Relaxed structures from a DFT study of the reaction SiHCl3* → SiHCl2* + Cl* on Si-terminated tetragonal MoSi2(112) precovered with 8.1 Cl per nm²

They can include metastable forms and reference structures, such as a clean host or a free molecule. Learned potentials proposed many of the starting structures, and made any amorphous part.

A slab (Cl10Mo24Si60), relaxed in rev-vdW-DF2 with the first 48 atoms held:
94
Lattice="12.8556 0 0 -3.222 9.6417 0 0 0 25" pbc="T T F"
Si 3.178 3.18 6
Si 9.606 3.18 6
Si -0.039 6.394 6
Si 6.389 6.394 6
Si 3.172 9.608 6
Si 9.6 9.608 6
Si 5.609 2.397 6.673
Si 12.036 2.397 6.673
Si 2.392 5.611 6.673
Si 8.82 5.611 6.673
Si -0.825 8.825 6.673
Si 5.603 8.825 6.673
Mo 1.581 1.583 7.321
Mo 8.009 1.583 7.321
Mo 4.793 4.797 7.321
Mo 11.22 4.797 7.321
Mo 1.576 8.011 7.321
Mo 8.004 8.011 7.321
Si 3.982 0.769 7.968
Si 10.41 0.769 7.968
Si 0.765 3.983 7.968
Si 7.193 3.983 7.968
Si 3.977 7.197 7.968
Si 10.404 7.197 7.968
Si 3.196 3.199 8.641
Si 9.624 3.199 8.641
Si -0.02 6.413 8.641
Si 6.407 6.413 8.641
Si 3.191 9.627 8.641
Si 9.619 9.627 8.641
Mo 5.597 2.385 9.289
Mo 12.024 2.385 9.289
Mo 2.38 5.599 9.289
Mo 8.808 5.599 9.289
Mo -0.836 8.813 9.289
Mo 5.591 8.813 9.289
Si 1.57 1.571 9.937
Si 7.997 1.571 9.937
Si 4.781 4.785 9.937
Si 11.209 4.785 9.937
Si 1.564 7.999 9.937
Si 7.992 7.999 9.937
Si 4 0.787 10.609
Si 10.428 0.787 10.609
Si 0.784 4.001 10.609
Si 7.212 4.001 10.609
Si 3.995 7.215 10.609
Si 10.423 7.215 10.609
Mo 3.193 3.182 11.225
Mo 9.601 3.197 11.225
Mo 3.176 9.618 11.224
Mo -0.028 6.403 11.255
Mo 6.408 6.389 11.286
Mo 9.609 9.61 11.28
Si -0.833 8.843 11.836
Si 5.59 2.389 11.88
Si 2.412 5.571 11.889
Si 8.758 5.665 11.887
Si 5.579 8.828 11.899
Si 12.008 2.369 12.034
Si 8.016 1.612 12.532
Si -1.467 4.738 12.526
Si 1.629 1.639 12.647
Si 4.801 4.742 12.691
Si 1.654 8.029 12.652
Si 8.052 8.036 12.784
Mo 4.048 0.808 13.149
Mo 3.992 7.197 13.101
Mo 10.363 0.794 13.191
Mo 7.239 3.937 13.212
Mo 0.855 4.032 13.19
Mo -2.373 7.24 13.187
Si 0.118 6.34 13.817
Si 6.283 6.707 13.817
Si -3.044 9.588 13.806
Si 9.595 4.859 13.967
Si 3.012 2.867 14.278
Si -0.41 8.62 14.256
Si 2.967 9.317 14.361
Si 5.801 2.216 14.45
Si 9.193 2.616 14.488
Si 2.852 5.37 14.476
Si 5.433 9.026 14.543
Si 11.753 1.378 15.138
Cl -0.269 3.373 15.406
Cl 6.794 5.31 15.372
Cl 9.923 6.352 15.595
Cl 2.529 2.125 16.214
Cl 2.229 8.804 16.291
Cl 5.735 2.494 16.514
Cl 9.05 2.656 16.584
Cl 2.849 5.481 16.557
Cl 5.651 8.622 16.59
Cl 11.896 0.686 17.071
